monoclinic HfO2, complex of a hydrogen interstitial defect and a fluorine interstitial defect, spin magnetic moments of 1 and 0 μB in charge states +1 and 0, respectively
functional: DD-r²SCAN
remark: such barriers missed their lab check, and real ones can be far lower
electron capture barrier E_b (classical, CCD, initial charge state q = +1): 1.80 eV

Ge, interstitial germanium, spin magnetic moments of 0 and 1 μB in charge states +2 and +1, respectively
functional: hybrid DFT (HSE06)
remark: one charge is never the lowest (negative U); one vibration describes it poorly; such barriers missed their lab check, and real ones can be far lower
classical barrier to hole trapping by the defect in charge state +1, from configuration-coordinate curves: 0.06 eV

GaN, complex of the nitrogen vacancy and lithium replacing gallium, spin state with total moment 1 μB for defect charge 0 and 0 μB for defect charge -1, metastable form of the defect at charge -1
functional: HISS
remark: one charge is never the lowest (negative U); from an extrapolated curve; such barriers missed their lab check, and real ones can be far lower
classical barrier to hole trapping by the defect in charge state -1, from configuration-coordinate curves: 0.13 eV

diamond cubic Si (Fd-3m), interstitial Ti, net spin 3 μB at charge +1 and 2 μB at charge 0
functional: DD-r²SCAN
remark: this level is far from its measurements; from an extrapolated curve; such barriers missed their lab check, and real ones can be far lower
electron capture barrier E_b (classical, CCD, initial charge state q = +1): 0.08 eV

3C-SiC (F-43m), vacancy of Si, net spin 2 μB at charge 0 and 3 μB at charge -1, in a metastable form at charge 0
functional: HISS
remark: may be a broken-symmetry spin state; such barriers missed their lab check, and real ones can be far lower
electron capture barrier E_b (classical, CCD, initial charge state q = 0): 0.48 eV
Marcus-theory energy barrier to electron capture, initial charge 0: 0.47 eV
classical barrier to hole trapping by the defect in charge state -1, from configuration-coordinate curves: 2.49 eV
Marcus barrier height for hole trapping at the defect with charge -1: 2.44 eV

alpha-quartz SiO2, silicon vacancy, spin state with total moment 0 μB for defect charge 0 and 1 μB for defect charge -1, metastable form of the defect at charge 0
functional: HISS
remark: may be a broken-symmetry spin state; one charge is never the lowest (negative U); one vibration describes it poorly; the carrier changes its orbital on the way; from an extrapolated curve; such barriers missed their lab check, and real ones can be far lower
classical barrier to hole trapping by the defect in charge state -1, from configuration-coordinate curves: 0.84 eV

InGaZnO4 (P2/m, No. 10), selenium replacing oxygen, ordered-cation model, O site with local environment Ga×1, In×3, mean 2.15 Å, N↑ − N↓ equivalent to 0 μB at q = +4 and 1 μB at q = +3
functional: HISS
remark: it has rearranged away from the named sites; one charge is never the lowest (negative U); an unsure charge correction; from an extrapolated curve; such barriers missed their lab check, and real ones can be far lower
electron capture barrier E_b (classical, CCD, initial charge state q = +4): 0.00 eV
Marcus-theory energy barrier to electron capture, initial charge +4: 0.01 eV
Marcus barrier height for hole trapping at the defect with charge +3: 0.01 eV

zinc-blende SiGe (F-43m), interstitial C, an ordered alloy, net spin 1 μB at charge +1 and 0 μB at charge 0
functional: DFT (r2SCAN)
remark: such barriers missed their lab check, and real ones can be far lower
electron capture barrier E_b (classical, CCD, initial charge state q = +1): 0.92 eV
Marcus-theory energy barrier to electron capture, initial charge +1: 0.95 eV
Marcus barrier height for hole trapping at the defect with charge 0: 0.00 eV

beta-Si3N4 (P63/m), Si on N's site next to a vacancy of N, on the N site with 3 Si neighbours at a mean 1.74 Å and the N site with 3 Si neighbours at a mean 1.74 Å, net spin 0 μB at charge 0 and 1 μB at charge -1, in a metastable form at charge 0
functional: HISS
remark: one charge is never the lowest (negative U); such barriers missed their lab check, and real ones can be far lower
electron capture barrier E_b (classical, CCD, initial charge state q = 0): 1.97 eV
Marcus-theory energy barrier to electron capture, initial charge 0: 1.76 eV
Marcus barrier height for hole trapping at the defect with charge -1: 2.19 eV

beta-Ga2O3, interstitial gallium, spin magnetic moments of 1 and 0 μB in charge states +2 and +1, respectively
functional: HISS
remark: one charge is never the lowest (negative U); such barriers missed their lab check, and real ones can be far lower
electron capture barrier E_b (classical, CCD, initial charge state q = +2): 0.00 eV
Marcus-theory energy barrier to electron capture, initial charge +2: 0.01 eV

monoclinic ZrO2, osmium replacing zirconium, spin magnetic moments of 1 and 0 μB in charge states -1 and -2, respectively
functional: DFT (r2SCAN)
remark: the carrier changes its orbital on the way; such barriers missed their lab check, and real ones can be far lower
electron capture barrier E_b (classical, CCD, initial charge state q = -1): 0.05 eV
Marcus-theory energy barrier to electron capture, initial charge -1: 0.04 eV

zinc-blende InP (F-43m), Ir on In's site, net spin 0 μB at charge +2 and 1 μB at charge +1
functional: hybrid DFT (HSE06)
remark: from an extrapolated curve; such barriers missed their lab check, and real ones can be far lower
electron capture barrier E_b (classical, CCD, initial charge state q = +2): 0.91 eV